TiSSe, freestanding sheet / PBEsol / DOS within ~0.2 eV of EF: 0.268 states/eV per atom
orthorhombic BiAlAg6 (space group Pmm2), +1.5% strain applied along the [010] axis / PBE+D3(BJ) / DOS within ~0.2 eV of EF: 0.290 states/eV per atom
rock-salt TiN (space group Fm-3m) / vdW-DF-cx / DOS within ~0.2 eV of EF: 0.406 states/eV per atom / Fermi-surface average of vF: 7.302 10⁵ m/s
tetragonal VCaSrO4 (space group I4mm) / revPBE / DOS within ~0.2 eV of EF: 0.304 states/eV per atom / degree of spin polarisation around EF: 83.61 % / max. atomic spin moment ms: 0.772 μ_B
Cu, +0.8% equibiaxial strain in (001) / LDA / DOS within ~0.2 eV of EF: 0.286 states/eV per atom / Fermi-surface average of vF: 11.30 10⁵ m/s / energy difference ΔE with respect to the unstrained lattice: 0.739 meV/atom / mean biaxial stress (tension positive): 1.108 GPa
Ga2PSb (space group R3m), -2% biaxial strain in the (0001) plane / PBEsol / DOS within ~0.2 eV of EF: 0.049 states/eV per atom / energy difference ΔE with respect to the unstrained lattice: 9.181 meV/atom / mean biaxial stress (tension positive): -3.013 GPa
trigonal PbGe2C (space group P3m1), at 1.5 GPa / rev-vdW-DF2 / DOS within ~0.2 eV of EF: 0.494 states/eV per atom
NbW (space group R-3m) / PBE / DOS within ~0.2 eV of EF: 1.156 states/eV per atom / relative total energy (P21/m phase taken as zero): 461.1 meV/atom
rhombohedral TiAgS2 (space group R3m) / r2SCAN / DOS within ~0.2 eV of EF: 0.584 states/eV per atom / Fermi-surface average of vF: 3.209 10⁵ m/s
rhombohedral CrHfCN (space group R3m) / SCAN / DOS within ~0.2 eV of EF: 0.204 states/eV per atom / Fermi-surface average of vF: 4.424 10⁵ m/s / degree of spin polarisation around EF: 48.21 % / max. atomic spin moment ms: 2.717 μ_B
VNbC2 (space group R-3m) / PBEsol / DOS within ~0.2 eV of EF: 0.432 states/eV per atom / Fermi-surface average of vF: 4.825 10⁵ m/s
TaTiS3Te (space group P3m1), at 0.5 GPa / PBE+D3(BJ) / DOS within ~0.2 eV of EF: 0.525 states/eV per atom
PtPb (space group P63/mmc) / PBEsol / DOS within ~0.2 eV of EF: 0.482 states/eV per atom / Fermi-surface average of vF: 8.005 10⁵ m/s
PbCoOSe (space group Cmcm) / PBEsol / DOS within ~0.2 eV of EF: 0.587 states/eV per atom / degree of spin polarisation around EF: -50.67 % / max. atomic spin moment ms: 2.216 μ_B
TiTaSiGe (space group Pmm2), +1.6% biaxial strain in the (010) plane / PBEsol / DOS within ~0.2 eV of EF: 0.504 states/eV per atom / energy difference ΔE with respect to the unstrained lattice: 4.562 meV/atom / mean biaxial stress (tension positive): 2.914 GPa
rhombohedral CoRuMo2Ta4 (space group R-3m), -1% equibiaxial strain in (0001) / PBEsol / DOS within ~0.2 eV of EF: 0.486 states/eV per atom / degree of spin polarisation around EF: 43.74 % / max. atomic spin moment ms: 1.010 μ_B / energy difference ΔE with respect to the unstrained lattice: 4.026 meV/atom / mean biaxial stress (tension positive): -4.093 GPa
Li4Mg (space group C2/m), +3% biaxial strain in the (001) plane / LDA (VWN) / DOS within ~0.2 eV of EF: 0.508 states/eV per atom
4H-Ag (space group P6_3/mmc) / LDA / DOS within ~0.2 eV of EF: 0.273 states/eV per atom / Fermi-surface average of vF: 13.54 10⁵ m/s
orthorhombic NbScH2 (space group Pmmm) / PBEsol / DOS within ~0.2 eV of EF: 0.460 states/eV per atom / Fermi-surface average of vF: 3.229 10⁵ m/s
CuVTeSe (space group Pmm2) / TPSS / DOS within ~0.2 eV of EF: 0.299 states/eV per atom / Fermi-surface average of vF: 3.067 10⁵ m/s / degree of spin polarisation around EF: 99.86 % / max. atomic spin moment ms: 1.988 μ_B
monoclinic NiCo2Pd3Si3 (space group Pm) / vdW-DF-C09 / DOS within ~0.2 eV of EF: 0.696 states/eV per atom / degree of spin polarisation around EF: -20.02 % / max. atomic spin moment ms: 0.422 μ_B
trigonal GeSiCSn (space group P3m1), +1.2% strain applied along the [0001] axis / PBEsol / DOS within ~0.2 eV of EF: 0.079 states/eV per atom / energy difference ΔE with respect to the unstrained lattice: 1.881 meV/atom / uniaxial stress σ (positive in tension): 2.704 GPa
tetragonal CoMnLi2As2 (space group P-4m2), -0.8% strain applied along the [100] axis / PBE (remark: doubtful) / DOS within ~0.2 eV of EF: 0.615 states/eV per atom / degree of spin polarisation around EF: -9.50 % / max. atomic spin moment ms: 2.424 μ_B / energy difference ΔE with respect to the unstrained lattice: 0.416 meV/atom / uniaxial stress σ (positive in tension): -0.715 GPa
SrCo2As2 (space group I4/mmm), +6.75% shear strain between [001] and [110] / PBEsol / DOS within ~0.2 eV of EF: 0.712 states/eV per atom / degree of spin polarisation around EF: 27.47 % / max. atomic spin moment ms: 0.428 μ_B / energy difference ΔE with respect to the unstrained lattice: 11.56 meV/atom / shearing stress: 3.139 GPa